Simulation summary

With r²SCAN+SOC, we obtain for MoSi2-type Au$_2$Al (+3% biaxial strain parallel to (110)) (remark: doubtful) an energy relative to the unstrained cell of 13.28 meV/atom.

With HSEsol, we obtain for tetragonal BVO$_4$ (I$\bar{4}$) a lowest optical phonon at the zone centre (negative if imaginary) of 89.00 cm⁻¹.

With r2SCAN, we obtain for monoclinic WAlO$_4$ (C2/m) (-1% biaxial strain parallel to (001)) an energy relative to the unstrained cell of 2.696 meV/atom and a mean in-plane stress, positive in tension of -4.386 GPa.

With BLYP, we obtain for hexagonal rubidium phosphide (P6$_3$/mmc) a bulk modulus of 12 GPa.

Calculations on trigonal Cd$_2$HgTe$_3$ (P3m1) with PET-OMAD-S (machine-learned potential) yield a mean lattice thermal conductivity at 300 K of 1.441 W/(m K), a lattice thermal conductivity across the c axis at 300 K of 1.572 W/(m K), a lattice thermal conductivity along the c axis at 300 K of 1.179 W/(m K) and a mean lattice thermal conductivity at 300 K with a single isotope of each element of 1.449 W/(m K).

With r2SCAN, we obtain for chalcopyrite magnesium silicon arsenide (-3% biaxial strain parallel to (110)) (remark: without LO-TO splitting) a highest zone-center phonon frequency of 413 cm-1.

Calculations on AgHfZn4 (P6/mmm) with r²SCAN+D3(BJ)-ATM yield a formation energy of -0.15 eV/atom.

Calculations on rhombohedral InCu$_2$Sn$_4$ (R$\bar{3}$m) ((11$\bar{2}$0) biaxial strain, ε$_∥$ = +2%, ε$_⊥$ = 0) with PBEsol yield a density of states within about 0.2 eV of the Fermi level of 0.406 states/eV per atom, an energy relative to the unstrained cell of 7.241 meV/atom and a mean in-plane stress, positive in tension of 2.461 GPa.

Calculations on orthorhombic ordered CaPd$_2$Si$_{0.5}$Ge$_{0.5}$Sb (Amm2) (lattice parameters set to Ca$_2$Pd$_4$SiGeAs$_2$ values) with SevenNet-0 (machine-learned potential) yield a lowest optical phonon at the zone centre (negative if imaginary) of -45.23 cm⁻¹.

With PBEsol, we obtain for rhombohedral CoMnO$_3$ (R3) a volume of 8.6 Å³/atom.

With PBEsol, we obtain for triclinic ordered Cs$_{0.25}$Rb$_{0.75}$HSe (P1) a hole mass (harmonic mean over directions) of 0.815 m_e, a highest zone-centre vibration of the computed cell of 2280 cm⁻¹ and an energy of mixing from CsHSe and RbHSe in the P-1 structure of 3.519 meV/atom.

With HSE06, we obtain for tetragonal Hf$_5$Pd$_3$ (P4/mmm) a calculated band gap of 0.00 eV.

With PET-OMat-S (machine-learned potential), we obtain for orthorhombic Ta$_5$Rh (Cmmm) (remark: without LO-TO splitting) a highest zone-center phonon frequency of 182 cm-1.

With r2SCAN, we obtain for trigonal WMoC (P$\bar{3}$m1) a resistivity times mean free path, ρλ (along c) of 9.514 10⁻¹⁶ Ω m².

With rMS-RPBEl, we obtain for cubic Sr$_2$AuP (Fm$\bar{3}$m) a formation energy of -0.87 eV/atom.

With HSE03+SOC, we obtain for rhombohedral Sc$_2$SiTe (R$\bar{3}$m) ((10$\bar{1}$0) biaxial strain, ε$_∥$ = +2%, ε$_⊥$ = 0) a density of states within about 0.2 eV of the Fermi level of 0.127 states/eV per atom, an energy relative to the unstrained cell of 9.452 meV/atom and a mean in-plane stress, positive in tension of 3.146 GPa.